Computed values

## NiCu intermetallic (R3̄m, No. 166)
DFT-r2SCAN results
abs(CQ) for Cu: 0.947 MHz
highest-frequency Cu NQR line: 0.473 MHz

## CeZn₂Ga₂ intermetallic (I4/mmm, No. 139)
DFT-r2SCAN results
abs(CQ) for Ga: 29.7 MHz
highest-frequency Ga NQR line: 14.8 MHz

## La₃Ni₂ intermetallic (R3̄c, No. 167)
DFT-r2SCAN results
abs(CQ) for Ni: 17.8 MHz
highest-frequency Ni NQR line: 8.88 MHz

## copper chromium zirconium sulfide CuCrZrS₄ (P2/m, No. 10)
DFT-r2SCAN results
abs(CQ) for Zr: 10.1 MHz
highest-frequency Zr NQR line: 3.00 MHz

## NaBaCoF6 (P21/c)
r²SCAN+U results
abs(CQ) for Ba: 54.3 MHz
highest-frequency Ba NQR line: 27.9 MHz
principal EFG component Vzz at the Co site: 20.2 ×10²¹ V/m²
η of the EFG at Co: 0.06
abs(CQ) for Co: 205 MHz
highest-frequency Co NQR line: 44.0 MHz

## rubidium sodium indium chloride RbNaInCl₃ (P2₁/m, No. 11)
r²SCAN+rVV10 results
abs(CQ) for Na: 1.91 MHz
highest-frequency Na NQR line: 1.02 MHz
principal EFG component Vzz at the In site: -10.4 ×10²¹ V/m²
η of the EFG at In: 0.02
abs(CQ) for In: 194 MHz
highest-frequency In NQR line: 32.3 MHz

## MgCaSrSbAs (Cmc2₁, No. 36)
r²SCAN+rVV10 results
abs(CQ) for Ca: 1.60 MHz
highest-frequency Ca NQR line: 0.338 MHz
principal EFG component Vzz at the Mg site: -0.92 ×10²¹ V/m²
η of the EFG at Mg: 0.77
abs(CQ) for Mg: 4.43 MHz
highest-frequency Mg NQR line: 1.22 MHz

## LaNi2Ga2 (I4/mmm)
DFT-r2SCAN results
abs(CQ) for Ni: 6.97 MHz
highest-frequency Ni NQR line: 3.48 MHz
principal EFG component Vzz at the Ga site: -2.95 ×10²¹ V/m²
η of the EFG at Ga: 0.00
abs(CQ) for Ga: 12.2 MHz
highest-frequency Ga NQR line: 6.10 MHz

## TaNi3Zn2 (P4/mmm)
DFT-r2SCAN results
abs(CQ) for Zn: 0.251 MHz
highest-frequency Zn NQR line: 0.075 MHz

## Ba2Cu2AsP (P-6m2)
DFT-r2SCAN results
abs(CQ) for As: 44.2 MHz
highest-frequency As NQR line: 22.1 MHz
principal EFG component Vzz at the P site: -3.61 ×10²¹ V/m²
η of the EFG at P: 0.00

## ScRu₂Sn intermetallic (P4/mmm, No. 123)
DFT-r2SCAN results
abs(CQ) for Ru: 36.4 MHz
highest-frequency Ru NQR line: 10.0 MHz
principal EFG component Vzz at the Sn site: 9.86 ×10²¹ V/m²
η of the EFG at Sn: 0.00

## TlAg2ScF6 (R-3)
DFT-r2SCAN results
abs(CQ) for Sc: 2.45 MHz
highest-frequency Sc NQR line: 0.525 MHz
principal EFG component Vzz at the F site: 3.46 ×10²¹ V/m²
η of the EFG at F: 0.40

## C₁₄H₁₅BrN₂O (P1̄, No. 2)
r²SCAN+rVV10 results
abs(CQ) for Br: 590 MHz
highest-frequency Br NQR line: 295 MHz

## thulium vanadium oxide TmVO₄ (I4₁/a, No. 88)
DFT-r2SCAN results
abs(CQ) for O: 1.96 MHz
highest-frequency O NQR line: 0.557 MHz

## TaV₁₄Mo intermetallic (Cmmm, No. 65)
DFT-r2SCAN results
abs(CQ) for Mo: 0.784 MHz
highest-frequency Mo NQR line: 0.216 MHz

## RbAlN₄H₈ (P4/n, No. 85)
r²SCAN+rVV10 results
abs(CQ) for Al: 2.87 MHz
highest-frequency Al NQR line: 0.861 MHz
principal EFG component Vzz at the N site: -6.89 ×10²¹ V/m²
η of the EFG at N: 0.73
abs(CQ) for N: 3.40 MHz
highest-frequency N NQR line: 3.17 MHz

## Ti₂NiPd₆ intermetallic (Fmmm, No. 69)
DFT-r2SCAN results
abs(CQ) for Ni: 18.6 MHz
highest-frequency Ni NQR line: 9.38 MHz

## hafnium aluminum silicide Hf₄AlSi (I422, No. 97)
DFT-r2SCAN results
abs(CQ) for Al: 10.0 MHz
highest-frequency Al NQR line: 3.00 MHz
principal EFG component Vzz at the Si site: 1.88 ×10²¹ V/m²
η of the EFG at Si: 0.00

## Ti₂PdZn₅ intermetallic (I4/mmm, No. 139)
DFT-r2SCAN results
abs(CQ) for Pd: 37.2 MHz
highest-frequency Pd NQR line: 11.2 MHz

## NiPtCuSn intermetallic (Pmmm, No. 47)
DFT-r2SCAN results
abs(CQ) for Cu: 26.4 MHz
highest-frequency Cu NQR line: 13.5 MHz
principal EFG component Vzz at the Sn site: -4.72 ×10²¹ V/m²
η of the EFG at Sn: 0.11

## Mg₅ZnIn intermetallic (P4/mmm, No. 123)
DFT-r2SCAN results
abs(CQ) for In: 106 MHz
highest-frequency In NQR line: 17.7 MHz

## La2BiAsO6 (Cmc21)
DFT-r2SCAN results
abs(CQ) for Bi: 257 MHz
highest-frequency Bi NQR line: 40.6 MHz
principal EFG component Vzz at the As site: -24.5 ×10²¹ V/m²
η of the EFG at As: 0.07
abs(CQ) for As: 184 MHz
highest-frequency As NQR line: 92.3 MHz

## potassium magnesium tin chloride K₂MgSnCl₆ (P2₁/c, No. 14)
r²SCAN+rVV10 results
abs(CQ) for Mg: 0.856 MHz
highest-frequency Mg NQR line: 0.230 MHz
principal EFG component Vzz at the Sn site: -0.92 ×10²¹ V/m²
η of the EFG at Sn: 0.83

## Al₂Au₂PdNiTi₂ (P4̄m2, No. 115)
DFT-r2SCAN results
abs(CQ) for Ni: 0.841 MHz
highest-frequency Ni NQR line: 0.420 MHz
principal EFG component Vzz at the Pd site: 0.65 ×10²¹ V/m²
η of the EFG at Pd: 0.00
abs(CQ) for Pd: 10.4 MHz
highest-frequency Pd NQR line: 3.12 MHz

## RbCs₂Ge₂Br₇ (C2/m, No. 12)
r²SCAN+rVV10 results
abs(CQ) for Rb: 1.82 MHz
highest-frequency Rb NQR line: 0.923 MHz
principal EFG component Vzz at the Ge site: -2.05 ×10²¹ V/m²
η of the EFG at Ge: 0.99
abs(CQ) for Ge: 9.69 MHz
highest-frequency Ge NQR line: 1.48 MHz

## chromium tantalum sulfide CrTa₂S₆ (C2/m, No. 12)
r²SCAN+rVV10 results
abs(CQ) for Ta: 1067 MHz
highest-frequency Ta NQR line: 220 MHz

## Na2LiAg3Cl6 (C2/m)
DFT-r2SCAN results
abs(CQ) for Li: 0.028 MHz
highest-frequency Li NQR line: 0.014 MHz

## SrRhCuZn intermetallic (R3m, No. 160)
DFT-r2SCAN results
abs(CQ) for Zn: 24.1 MHz
highest-frequency Zn NQR line: 7.23 MHz

## barium platinum arsenide BaPtAs (I4₁md, No. 109)
r²SCAN+rVV10 results
abs(CQ) for As: 85.3 MHz
highest-frequency As NQR line: 43.4 MHz

## BaCaAu₄ intermetallic (P6/mmm, No. 191)
DFT-r2SCAN results
abs(CQ) for Ca: 1.22 MHz
highest-frequency Ca NQR line: 0.262 MHz

## KScP2S6 (Fdd2)
r²SCAN+rVV10 results
abs(CQ) for Sc: 5.00 MHz
highest-frequency Sc NQR line: 0.965 MHz
principal EFG component Vzz at the P site: -0.191 ×10²¹ V/m²
η of the EFG at P: 0.93

## NiPt₂Cu₂ intermetallic (C2/m, No. 12)
DFT-r2SCAN results
abs(CQ) for Cu: 6.08 MHz
highest-frequency Cu NQR line: 3.04 MHz